{"compound": "CsMnP4O12", "space_group": "P21", "method": "hybrid DFT (HSE06)", "theoretical lowest direct bandgap [eV]": 3.59}
{"compound": "YNbNi2Sn2", "space_group": "Pmn21", "method": "hybrid DFT (HSE06)", "theoretical lowest direct bandgap [eV]": 0.62, "bandgap calculated with spin–orbit coupling (SOC) [eV]": 0.49, "theoretical smallest same-k valence-to-conduction gap with SOC [eV]": 0.62}
{"compound": "K2Ba3Cu2Sb2S10", "space_group": "C2/m", "method": "hybrid DFT (HSE06)", "theoretical lowest direct bandgap [eV]": 2.31, "bandgap calculated with spin–orbit coupling (SOC) [eV]": 2.24, "theoretical smallest same-k valence-to-conduction gap with SOC [eV]": 2.30}
{"compound": "RaCo2N2", "space_group": "I4/mcm", "method": "hybrid DFT (HSE06)", "theoretical lowest direct bandgap [eV]": 1.40}
{"compound": "Cs2LaPu3O12", "space_group": "C2/m", "method": "hybrid DFT (HSE06)", "theoretical lowest direct bandgap [eV]": 2.51}
{"compound": "Cs2Cu3SnF12", "space_group": "R-3m", "method": "hybrid DFT (HSE06)", "theoretical lowest direct bandgap [eV]": 4.68, "bandgap calculated with spin–orbit coupling (SOC) [eV]": 4.66}
{"compound": "NbSeO5", "space_group": "P1", "method": "r²SCAN+rVV10", "theoretical lowest direct bandgap [eV]": 3.26}
{"compound": "HfTi2O6", "space_group": "C2/m", "method": "hybrid DFT (HSE06)", "theoretical lowest direct bandgap [eV]": 4.89, "bandgap calculated with spin–orbit coupling (SOC) [eV]": 4.69, "theoretical smallest same-k valence-to-conduction gap with SOC [eV]": 4.88}
{"compound": "C4H8ClN5", "space_group": "P-1", "method": "hybrid DFT (HSE06)", "theoretical lowest direct bandgap [eV]": 4.84, "bandgap calculated with spin–orbit coupling (SOC) [eV]": 4.81}
{"compound": "C13H16BNO2", "space_group": "C2/c", "method": "hybrid DFT (HSE06)", "theoretical lowest direct bandgap [eV]": 4.72, "bandgap calculated with spin–orbit coupling (SOC) [eV]": 4.69}
{"compound": "Al3Np(BO3)4", "space_group": "C2", "method": "hybrid DFT (HSE06)", "theoretical lowest direct bandgap [eV]": 3.88}
{"compound": "C12H10N4O2", "space_group": "C2/c", "method": "r²SCAN+rVV10", "theoretical lowest direct bandgap [eV]": 3.54}